Computed values

Q: What does HISS give for amorphous indium gallium zinc oxide (In:Ga:Zn = 3:2:1 in atomic ratio) with interstitial oxygen (where the defect of charge 0 is a peroxide species, first O coordinated to Ga at 1.88 Å and In at 2.26 Å, second to In at 2.10 and 2.24 Å, E_F at the bottom of the conduction band, with respect to 1/2 O₂) (remark: a learned potential made the glass; not checked against measurements, and a related check on crystals missed; one site in one model)?
A: The formation energy at charge 0 is 0.58 eV and the formation energy at charge -2 is -1.89 eV.

Q: What does rev-vdW-DF2 give for Ni(tmeda)Cl adsorbed on Al-terminated NiAl(100) (tmeda: tetramethylethylenediamine) (remark: this method missed its lab check)?
A: The energy of formation from Ni(s), CH₄(g), NH₃(g), HCl(g) and H₂(g) is 1.61 eV.

Q: What does r²SCAN+rVV10//rev-vdW-DF2 give for Ni(CH3NC(CH3)NCH2) adsorbed on Al-terminated Ni2Al3(10-11) (remark: the same calculation in rev-vdW-DF2 missed its lab check)?
A: The formation energy relative to Ni(s), CH₄(g), NH₃(g) and H₂(g) is 2.89 eV.

Task: estimate the optB88-vdW//rev-vdW-DF2 result for NH₂* on dmbd-precovered Ru(10-15) (1.2 dmbd/nm²) (1.69 nm² cell, dmbd: 2,3-dimethylbutadiene) (remark: the same calculation in rev-vdW-DF2 missed its lab check on clean surfaces).
Answer: E_form using NH₃ gas and H₂ gas as references -1.27 eV

Task: estimate the hybrid DFT (HSE06) result for an O vacancy near the interface of ZrO2/SiO2 on Si(001) (0.8 Å into the amorphous SiO2 from interface 3, the second interface of SiO2 with ZrO2, at a site bonded to 1 Si + 2 Zr, Fermi level at the VBM of Si, against O2 molecules) (remark: one site in one model; a nearby site is lower; a lower state of another sort isn't counted; not checked against measurements).
Answer: formation energy of the defect with charge q = 0 5.97 eV

Q: What does RPBE//rev-vdW-DF2 give for CH2C(CH)O adsorbed on Al/Cu-terminated η2-CuAl(001) (axes b < c < a) (remark: the same calculation in rev-vdW-DF2 missed its lab check)?
A: The ΔE_f (vs. CH₄(g), H₂O(g), H₂(g)) is 3.44 eV.

Task: estimate the RPBE//rev-vdW-DF2 result for Co/Si-terminated CoSi₂(110) with adsorbed CH₃CHCHC (remark: the same calculation in rev-vdW-DF2 missed its lab check).
Answer: E_form using CH₄ gas and H₂ gas as references 5.05 eV

Task: estimate the RPBE//rev-vdW-DF2 result for Ru(dmbd) adsorbed on Al/Ru-terminated RuAl(110) (dmbd: 2,3-dimethylbutadiene) (remark: the same calculation in rev-vdW-DF2 missed its lab check).
Answer: formation energy relative to Ru(s), CH₄(g) and H₂(g) 6.56 eV

Task: estimate the RPBE//rev-vdW-DF2 result for an atom of nitrogen bound to the Si-terminated (112) face of tetragonal WSi₂ already covered with 14.5 extra silicon atoms per square nanometer (simulation cell of 1.24 nm² in the surface plane) (remark: the same calculation in rev-vdW-DF2 missed its lab check on clean surfaces; the search may have missed a lower arrangement of the layer).
Answer: E_form using NH₃ gas and H₂ gas as references -0.48 eV and ΔΔE_ads vs. clean surface (positive = weaker binding) -0.74 eV

Q: What does DFT (r2SCAN) give for V_O near the interface of SiO₂ on Si₀.₇₅Ge₀.₂₅(110), Si₀.₇₅Ge₀.₂₅ lattice-matched in plane to Si (in a-SiO₂, 0.3 Å from interface 1, site bonded to 2 Si, E_F at the Si₀.₇₅Ge₀.₂₅ VBM, referenced to molecular O₂) (remark: one site in one model; not checked against measurements)?
A: The formation energy of the defect with charge q = 0 is 4.58 eV.

Q: What does rev-vdW-DF2 give for SiCHCH₂ adsorbed on the Al/Cu-terminated (101) surface of θ-CuAl₂ (remark: this method missed its lab check)?
A: The ΔE_f (vs. CH₄(g), SiH₄(g), H₂(g)) is 2.14 eV.

Q: What does RPBE//rev-vdW-DF2 give for CH3CHOH adsorbed on Rh(111) precovered with 1.9 acac per nm² (1.57 nm² cell, acac: acetylacetonate) (remark: the same calculation in rev-vdW-DF2 missed its lab check on clean surfaces)?
A: The ΔE_f (vs. CH₄(g), H₂O(g), H₂(g)) is 2.88 eV.

Task: estimate the HISS result for interstitial Ga near the interface in model 2 of a-SiO₂ on a-InGaZnO₄ (2.3 Å into the amorphous SiO2 from interface 2, bonded to 4 O at charge +3, bonded to 1 O at charge +1, Fermi level at the VBM of amorphous InGaZnO4, against α-Ga) (remark: one site in one model; a hybrid's energy for a metal is a doubtful reference; not checked against measurements).
Answer: formation energy of the defect with charge q = +1 -2.59 eV

Q: What does hybrid DFT (HSE06) give for missing O atom near the interface of an Al₂SiO₅ film on GaN(0001) (5.0 Å into the amorphous Al2SiO5 from interface 1, the Ga face, (0001), of GaN against Al2SiO5, at a site bonded to 2 Al + 1 Si, Fermi level at the VBM of GaN, against O2 molecules) (remark: one site in one model; not converged with the cell's size; a lower structure may be missing; not checked against measurements)?
A: The formation energy of the defect with charge q = +2 is 0.32 eV.

Q: What does rev-vdW-DF2 give for SiHCl₂* on Si-terminated IrSi(011) (b < a < c) at a preadsorbed Ir coverage of 19.1 nm⁻² (simulation cell of 1.57 nm² in the surface plane) (remark: this method missed its lab check on clean surfaces; an adsorbed state may be short-lived)?
A: The ΔE_f (vs. HCl(g), SiH₄(g), H₂(g)) is -3.60 eV.

Q: What does rev-vdW-DF2 give for Si/Ti-terminated Ti₅Si₃(0001) with adsorbed CH₂CC (remark: this method missed its lab check; the program warned about an electronic state)?
A: The E_form using CH₄ gas and H₂ gas as references is 2.48 eV.